Crystal & Symmetry & Case & Theory & Remark & Result \\
\hline
tetragonal Ag5 Zr1 & P4/mmm, no. 123 & - & r²SCAN+rVV10 & - & density of states within about 0.4 eV of the Fermi level 0.467 states/eV per atom \\
Sb2CrS6 & C2/m & - & rVV10 & - & volume 22 Å³ per atom \\
(101) tetragonal Al1 Po2 Tl1 surface & I4/mcm, no. 140 & 8.1 Å film & r2SCAN & - & ionization potential 5.0 eV \\
(001) tetragonal Mg1 Se3 Y2 surface & I4/mmm, no. 139 & 8.6 Å film & r²SCAN+SOC & - & calculated band gap 0.0 eV \\
(001) monoclinic Nb2 Ta8 Zr1 surface & C2/m, no. 12 & 7.1 Å film & r²SCAN+D3(BJ)+SOC & - & density of states within about 0.2 eV of the Fermi level 1.095 states/eV per atom \\
LaScCu4 & Cmmm & - & r²SCAN+rVV10 & - & density of states within about 0.4 eV of the Fermi level 0.657 states/eV per atom \\
ZrGe & Pnma & Hf substituting for Zr, 1 in 16 & AM05 & doubtful: the average over energy may be far from the value at the Fermi level itself, and can even change the other way & density of states within about 0.4 eV of the Fermi level 0.316 states/eV per atom \\
orthorhombic Mn1 Ni5 Rh1 Ta1 & Pmmm, no. 47 & - & PBEsol+DMFT & - & largest lasting moment of a d shell in the paramagnet 3.664 μB; largest instantaneous moment of a d shell 3.802 μB \\
monoclinic Al1 Bi2 O6 Sc1 & P2$_{1}$/c, no. 14 & Cd incorporated on the Bi sublattice, 1 in 8 & PBEsol & - & calculated widest gap near the Fermi level 2.894 eV; calculated gap between filled and empty levels 0.000 eV \\
In5P3S3 & Pmm2 & - & LDA & - & mean electron effective mass 0.11 electron masses \\
tetragonal Au2 Ba1 O2 & I4$_{1}$/amd, no. 141 & neutral Ba vacancy, 30-atom cell, from the pure elements & PBEsol & - & formation energy 5.8 eV \\
tetragonal In5 Rh1 Sc1 & P4/mmm, no. 123 & neutral H interstitial defect, 28-atom cell & r2SCAN & - & density of states within about 0.4 eV of the Fermi level 0.318 states/eV per atom \\
orthorhombic Al4 As1 Cu2 P1 Se4 & C222, no. 21 & - & PBEsol & doubtful: it relaxed to a cell whose proportions differ from the given one's by over 8% & bulk modulus 75 GPa \\
monoclinic Ga3 In3 Se1 Te5 & Cm, no. 8 & two-dimensional crystal, 2 layers & r²SCAN+D3(BJ) & doubtful & electron affinity 3.7 eV \\
tetragonal Cr1 Mn2 Ni1 & P4/mmm, no. 123 & - & PET-OMat-S (machine-learned potential) & - & elastic constant C44 81.92 GPa; Poisson's ratio (Hill average) 0.234; longitudinal speed of sound in a polycrystal 4.159 km/s; transverse speed of sound in a polycrystal 2.451 km/s; elastic Debye temperature 351.4 K \\
K3BP2 & C2/c & - & r2SCAN & - & formation energy -0.5 eV per atom \\
Ga3AlSe2S2 & P3m1 & neutral Ga-on-Al antisite, 32-atom cell, from the pure elements & SevenNet-l3i5 (machine-learned potential) & doubtful: it includes the strain energy of another functional's geometry & formation energy 0.4 eV \\
Si2 Te1 & - & Cl incorporated on the Te sublattice in a sheet, 1 in 8 & r2SCAN & - & lattice constant a 3.788 Å; lattice constant b 4.018 Å; height between the outermost atoms 7.338 Å; mean distance from the doped site to its 2 nearest neighbours 2.342 Å; change in area per atom -0.567 % \\
cubic Ba2 Mo1 Nb1 O6 & Fm-3m, no. 225 & Cr incorporated on the Mo sublattice, 1 in 4 & r2SCAN & - & density of states within about 0.4 eV of the Fermi level 0.109 states/eV per atom; spin polarisation near the Fermi level 20.59 %; net spin moment of the cell 11.73 μB; largest spin moment on one atom 2.579 μB \\
Ca4PbTe5 & I4/mmm & (100) surface, 9.0 Å film & HSE06 & - & electron affinity 3.1 eV \\
(11-20) rhombohedral Co1 Cu1 Pt2 surface & R-3m, no. 166 & 13.4 Å film & r2SCAN & - & density of states within about 0.2 eV of the Fermi level 0.724 states/eV per atom; spin polarisation near the Fermi level -36.37 %; largest spin moment on one atom 2.245 μB \\
C15 TaCr$_{2}$ & - & Zr incorporated on the Cr sublattice, 1 in 16 & r²SCAN+rVV10 & - & substitution energy 1.4 eV \\
cubic Ir1 Rh1 Si1 Zn1 & F-43m, no. 216 & neutral Si-on-Ir antisite, 64-atom cell, from the pure elements & r2SCAN & doubtful & formation energy 2.9 eV \\
(100) tetragonal P1 S1 U1 surface & P4/nmm, no. 129 & 14.8 Å film & r2SCAN & doubtful: it includes the strain energy of another functional's geometry & surface energy 1.1 J/m² \\
hexagonal Bi2 Fe1 Sc3 Ti3 & P-62m, no. 189 & - & WC & doubtful & volume 20 Å³ per atom \\
orthorhombic Mg2 O3 Zn1 & Cmc2$_{1}$, no. 36 & - & HLE17 & - & calculated smallest direct gap 3.930 eV \\
tetragonal As2 Ni7 Ta1 & I4/mmm, no. 139 & - & SOGGA & doubtful: it includes the strain energy of another functional's geometry & formation energy -0.3 eV per atom \\
K2NiF4-type Ca$_{2}$SiO$_{4}$ & I4/mmm, no. 139 & Lu incorporated on the Ca sublattice, 1 in 10 & HSE06 & - & calculated widest gap near the Fermi level 5.655 eV; calculated gap between filled and empty levels 0.000 eV \\
InGa3PAs3 & Pmm2 & neutral Ga vacancy (next to 4 As), 32-atom cell, from the pure elements & SevenNet-0 (machine-learned potential) & - & formation energy 2.0 eV \\
tetragonal ordered Ta$_{0.75}$Nb$_{0.25}$Zn & I4mm, no. 107 & - & HSE06 & - & density of states within about 0.4 eV of the Fermi level 0.630 states/eV per atom; energy of mixing from TaZn and NbZn in the P4/nmm structure -1.493 meV/atom \\
tetragonal Bi1 La6 Sn1 & P4/mmm, no. 123 & neutral Sn-on-Bi antisite, 32-atom cell & HSE06 & - & density of states within about 0.4 eV of the Fermi level 1.031 states/eV per atom \\
orthorhombic Ca2 O3 V1 & Immm, no. 71 & Cl incorporated on the O sublattice (site 1 of 2), 1 in 24 & SOGGA & doubtful: it includes the strain energy of another functional's geometry & substitution energy 4.7 eV \\